r2SCAN with HSE06 band edges run on GaAl7N8 (Cm), interstitial Mo, an ordered alloy, in the growth that favours it most, with chemical potentials relative to the elements of -0.16 eV for Mo (remark: a lower state may be missing; an unsure finite-size correction; not checked against measurements) finished: ΔE_f(q = +6) with the Fermi energy at the VBM = 0.60 eV, ΔE_f(q = +4) with the Fermi energy at the VBM = 1.23 eV, ΔE_f(q = +3) with the Fermi energy at the VBM = 1.78 eV, ΔE_f(q = +2) with the Fermi energy at the VBM = 3.65 eV, defect formation energy at mid-gap = 8.88 eV
r2SCAN with HSE06 band edges + a polaron self-interaction correction run on gallium nitride, substitutional K impurity at the Ga site, in the growth that favours it most, with chemical potentials relative to the elements of -0.18 eV for K and -0.27 eV for Ga (remark: not converged with the cell's size; not checked against measurements) finished: ΔE_f(q = -1) with the Fermi energy at the VBM = 7.94 eV, defect formation energy at mid-gap = 6.33 eV
r2SCAN with HSE06 band edges run on HfZrO4 (P-1), B on O's site, an ordered alloy, on the 2i site with 1 Hf + 2 Zr + 1 O neighbours at a mean 2.20 Å, in the growth that favours it most, with chemical potentials relative to the elements of -0.18 eV for B and -4.2 eV for O (remark: not checked against measurements) finished: ΔE_f(q = +4) with the Fermi energy at the VBM = -9.35 eV, ΔE_f(q = +3) with the Fermi energy at the VBM = -6.75 eV, ΔE_f(q = +2) with the Fermi energy at the VBM = -3.10 eV, ΔE_f(q = +1) with the Fermi energy at the VBM = 0.37 eV, ΔE_f(q = 0) with the Fermi energy at the VBM = 4.75 eV, ΔE_f(q = -1) with the Fermi energy at the VBM = 9.18 eV
r2SCAN with HSE06 band edges run on cubic strontium titanate, substitutional Si impurity at the Ti site, in the growth that favours it most, with chemical potentials relative to the elements of -0.34 eV for Si and -1.28 eV for Ti (remark: not checked against measurements) finished: ΔE_f(q = +2) with the Fermi energy at the VBM = 0.14 eV, ΔE_f(q = 0) with the Fermi energy at the VBM = 1.15 eV, defect formation energy at mid-gap = 1.15 eV
r2SCAN+rVV10 with HSE06 band edges run on indium arsenide, substitutional Cl impurity at the As site, in the growth that favours it most, with chemical potentials relative to the elements of -2.02 eV for Cl and -0.72 eV for As (remark: not checked against measurements) finished: ΔE_f(q = +2) with the Fermi energy at the VBM = 0.02 eV, defect formation energy at mid-gap = 0.45 eV
r2SCAN+rVV10 with HSE06 band edges run on alpha-germanium telluride, substitutional Sn impurity at the Ge site, in the growth that favours it most, with chemical potentials relative to the elements of -0.55 eV for Sn and 0 eV for Ge (remark: not checked against measurements) finished: ΔE_f(q = 0) with the Fermi energy at the VBM = 0.21 eV, defect formation energy at mid-gap = 0.21 eV
r2SCAN with HSE06 band edges run on aluminum nitride, interstitial W atom, in the growth that favours it most, with chemical potentials relative to the elements of 0 eV for W (remark: a lower state may be missing; the defect may not keep this charge in a larger cell; an unsure finite-size correction; not checked against measurements) finished: ΔE_f(q = +6) with the Fermi energy at the VBM = 1.73 eV
r2SCAN with HSE06 band edges run on monoclinic zirconia, substitutional Sc impurity at the Zr site, in the growth that favours it most, with chemical potentials relative to the elements of -8.01 eV for Sc and -9.04 eV for Zr (remark: not checked against measurements) finished: ΔE_f(q = -1) with the Fermi energy at the VBM = 2.53 eV, defect formation energy at mid-gap = -0.07 eV
r2SCAN+rVV10 with HSE06 band edges + a hydrogenic model with r2SCAN's band mass run on 1T-hafnium disulfide, substitutional Y impurity at the Hf site, in the growth that favours it most, with chemical potentials relative to the elements of -5.89 eV for Y and -5.1 eV for Hf (remark: not checked against measurements) finished: ΔE_f(q = 0) with the Fermi energy at the VBM = 1.57 eV
r2SCAN with HSE06 band edges run on 4H-silicon carbide, substitutional La impurity at the C site, on the 2b site with 4 Si neighbours at a mean 1.88 Å, in the growth that favours it most, with chemical potentials relative to the elements of -1.03 eV for La and -0.01 eV for C (remark: not converged with the cell's size; the defect may not keep this charge in a larger cell; an unsure finite-size correction; not checked against measurements) finished: ΔE_f(q = +6) with the Fermi energy at the VBM = 8.05 eV
r2SCAN with HSE06 band edges run on zinc-blende GaAs (F-43m), Au on Ga's site, in the growth that favours it most, with chemical potentials relative to the elements of 0 eV for Au and -0.83 eV for Ga (remark: not checked against measurements) finished: ΔE_f(q = -1) with the Fermi energy at the VBM = 1.96 eV, ΔE_f(q = -2) with the Fermi energy at the VBM = 2.84 eV, defect formation energy at mid-gap = 1.28 eV
r2SCAN with HSE06 band edges run on B-tantalum pentoxide, substitutional Pt impurity at the Ta site, in the growth that favours it most, with chemical potentials relative to the elements of 0 eV for Pt and -8.07 eV for Ta (remark: not checked against measurements) finished: ΔE_f(q = +2) with the Fermi energy at the VBM = 0.10 eV, ΔE_f(q = +1) with the Fermi energy at the VBM = 1.06 eV, ΔE_f(q = 0) with the Fermi energy at the VBM = 2.24 eV, ΔE_f(q = -1) with the Fermi energy at the VBM = 3.76 eV, ΔE_f(q = -2) with the Fermi energy at the VBM = 7.38 eV, ΔE_f(q = -3) with the Fermi energy at the VBM = 11.22 eV
HSE06 hybrid DFT run on rutile titanium dioxide (P4_2/mnm, tetragonal), substitutional Ru impurity at the Ti site, with the pure elements as reservoirs (remark: a hybrid suits this metal reservoir poorly; not checked against measurements) finished: ΔE_f(q = 0) with the Fermi energy at the VBM = 6.56 eV, ΔE_f(q = -1) with the Fermi energy at the VBM = 8.71 eV, ΔE_f(q = -2) with the Fermi energy at the VBM = 11.44 eV
r2SCAN+rVV10 with HSE06 band edges + a hydrogenic model with r2SCAN's band mass run on wurtzite cadmium sulfide, substitutional In impurity at the Cd site, in the growth that favours it most, with chemical potentials relative to the elements of 0 eV for In and -0.16 eV for Cd (remark: not checked against measurements) finished: ΔE_f(q = 0) with the Fermi energy at the VBM = 0.55 eV
r2SCAN with HSE06 band edges run on InAl7N8 (Cm), Fe on In's site, an ordered alloy, with chemical potentials relative to the elements of -0.05 eV for Fe and 0 eV for In (remark: the defect may not keep this charge in a larger cell; not checked against measurements) finished: ΔE_f(q = +3) with the Fermi energy at the VBM = -1.40 eV
r2SCAN with HSE06 band edges run on B-niobium pentoxide, substitutional Y impurity at the Nb site, in the growth that favours it most, with chemical potentials relative to the elements of -9.03 eV for Y and -7.36 eV for Nb (remark: not checked against measurements) finished: ΔE_f(q = -2) with the Fermi energy at the VBM = 6.69 eV, defect formation energy at mid-gap = 2.63 eV
r2SCAN with HSE06 band edges + a polaron self-interaction correction run on ferroelectric lithium tantalate (R3c, rhombohedral), substitutional As impurity at the Ta site, in the growth that favours it most, with chemical potentials relative to the elements of -0.26 eV for As and -6.03 eV for Ta (remark: not checked against measurements) finished: ΔE_f(q = +1) with the Fermi energy at the VBM = 0.08 eV
r2SCAN with HSE06 band edges run on boron carbide (Cm, monoclinic), interstitial Cu atom, in the growth that favours it most, with chemical potentials relative to the elements of 0 eV for Cu (remark: a lower state may be missing; not checked against measurements) finished: ΔE_f(q = +2) with the Fermi energy at the VBM = 2.39 eV, ΔE_f(q = +1) with the Fermi energy at the VBM = 1.74 eV, ΔE_f(q = 0) with the Fermi energy at the VBM = 5.13 eV, ΔE_f(q = -1) with the Fermi energy at the VBM = 7.83 eV, defect formation energy at mid-gap = 3.64 eV
r2SCAN with HSE06 band edges run on Si2ON2 (Cmc21), Cr on Si's site, in the growth that favours it most, with chemical potentials relative to the elements of -0.72 eV for Cr and -1.69 eV for Si (remark: an unsure finite-size correction; not checked against measurements) finished: ΔE_f(q = -3) with the Fermi energy at the VBM = 17.54 eV, ΔE_f(q = -4) with the Fermi energy at the VBM = 23.98 eV
r2SCAN with HSE06 band edges run on cubic yttrium oxide, substitutional Ag impurity at the Y site, on the 8a site with 6 O neighbours at a mean 2.28 Å, in the growth that favours it most, with chemical potentials relative to the elements of 0 eV for Ag and -8.04 eV for Y (remark: not checked against measurements) finished: ΔE_f(q = +2) with the Fermi energy at the VBM = 0.35 eV, ΔE_f(q = +1) with the Fermi energy at the VBM = 1.20 eV, ΔE_f(q = 0) with the Fermi energy at the VBM = 2.46 eV, ΔE_f(q = -1) with the Fermi energy at the VBM = 4.50 eV, ΔE_f(q = -2) with the Fermi energy at the VBM = 7.15 eV, ΔE_f(q = -3) with the Fermi energy at the VBM = 12.96 eV
r2SCAN+rVV10 with HSE06 band edges run on t-tellurium, interstitial As atom, in the growth that favours it most, with chemical potentials relative to the elements of -0.01 eV for As (remark: an unsure finite-size correction; a lower state may be missing; not checked against measurements) finished: ΔE_f(q = +3) with the Fermi energy at the VBM = 1.29 eV, ΔE_f(q = +2) with the Fermi energy at the VBM = 1.55 eV, ΔE_f(q = +1) with the Fermi energy at the VBM = 1.60 eV, ΔE_f(q = 0) with the Fermi energy at the VBM = 1.99 eV, ΔE_f(q = -1) with the Fermi energy at the VBM = 2.43 eV, defect formation energy at mid-gap = 1.90 eV
r2SCAN with HSE06 band edges run on Si2CN4 (Aea2), In on Si's site, with chemical potentials relative to the elements of -0.23 eV for In and -2.98 eV for Si (remark: the host itself is unstable; the chemical potentials are unsure; not converged with the cell's size; not checked against measurements) finished: ΔE_f(q = -1) with the Fermi energy at the VBM = 3.68 eV, ΔE_f(q = -2) with the Fermi energy at the VBM = 8.94 eV, defect formation energy at mid-gap = 0.80 eV
r2SCAN with HSE06 band edges run on trigonal yttrium oxyfluoride, interstitial Cu atom, in the growth that favours it most, with chemical potentials relative to the elements of 0 eV for Cu (remark: a lower state may be missing; an unsure finite-size correction; not checked against measurements) finished: ΔE_f(q = +3) with the Fermi energy at the VBM = -2.41 eV
r2SCAN with HSE06 band edges run on ordered PbZr0.5Ti0.5O3 (R3m, rhombohedral), interstitial Al atom, in the growth that favours it most, with chemical potentials relative to the elements of -4.53 eV for Al (remark: a lower state may be missing; not checked against measurements) finished: ΔE_f(q = +3) with the Fermi energy at the VBM = -3.82 eV, defect formation energy at mid-gap = 2.00 eV
r2SCAN with HSE06 band edges run on diamond cubic Si (Fd-3m), Sr on Si's site, in the growth that favours it most, with chemical potentials relative to the elements of -1.24 eV for Sr and 0 eV for Si (remark: not converged with the cell's size; not checked against measurements) finished: ΔE_f(q = +2) with the Fermi energy at the VBM = 3.97 eV, ΔE_f(q = +1) with the Fermi energy at the VBM = 4.01 eV, ΔE_f(q = 0) with the Fermi energy at the VBM = 4.59 eV, ΔE_f(q = -1) with the Fermi energy at the VBM = 5.40 eV, ΔE_f(q = -2) with the Fermi energy at the VBM = 6.60 eV, defect formation energy at mid-gap = 4.58 eV
r2SCAN+rVV10 with HSE06 band edges + a hydrogenic model with r2SCAN's band mass run on indium phosphide, interstitial Li atom, in the growth that favours it most, with chemical potentials relative to the elements of -0.93 eV for Li (remark: a lower state may be missing; not checked against measurements) finished: ΔE_f(q = 0) with the Fermi energy at the VBM = 0.70 eV
HSE06 hybrid DFT run on hafnium oxide (Pca2_1, orthorhombic), interstitial As atom, with the pure elements as reservoirs (remark: a lower state may be missing; an unsure finite-size correction; not checked against measurements) finished: ΔE_f(q = +5) with the Fermi energy at the VBM = -6.09 eV
r2SCAN with HSE06 band edges run on C40 molybdenum disilicide, substitutional B impurity at the Si site, in the growth that favours it most, with chemical potentials relative to the elements of -0.05 eV for B and -0.03 eV for Si (remark: an unsure finite-size correction; not checked against measurements) finished: ΔE_f(q = -1) with the Fermi energy at the VBM = 1.30 eV, defect formation energy at mid-gap = 1.03 eV
r2SCAN+rVV10 with HSE06 band edges run on wurtzite cadmium selenide, substitutional Ge impurity at the Se site, in the growth that favours it most, with chemical potentials relative to the elements of 0 eV for Ge and -1.45 eV for Se (remark: an unsure finite-size correction; not checked against measurements) finished: ΔE_f(q = +4) with the Fermi energy at the VBM = 0.43 eV
HSE06 hybrid DFT run on α-Al2O3 (R-3c), Si on O's site, with the pure elements as reservoirs (remark: not checked against measurements) finished: ΔE_f(q = 0) with the Fermi energy at the VBM = 14.27 eV, ΔE_f(q = -1) with the Fermi energy at the VBM = 19.91 eV, ΔE_f(q = -2) with the Fermi energy at the VBM = 26.42 eV
r2SCAN+rVV10 with HSE06 band edges run on rhombohedral Sb2Te3 (R-3m), interstitial O, in the growth that favours it most, with chemical potentials relative to the elements of -2.2 eV for O (remark: an unsure finite-size correction; a lower state may be missing; not checked against measurements) finished: ΔE_f(q = 0) with the Fermi energy at the VBM = 1.50 eV, ΔE_f(q = -2) with the Fermi energy at the VBM = 1.58 eV, defect formation energy at mid-gap = 1.15 eV
r2SCAN with HSE06 band edges run on wurtzite InN (P63mc), interstitial Na, with chemical potentials relative to the elements of -0.84 eV for Na (remark: an unsure finite-size correction; a lower state may be missing; not checked against measurements) finished: ΔE_f(q = +1) with the Fermi energy at the VBM = 0.63 eV, defect formation energy at mid-gap = 0.97 eV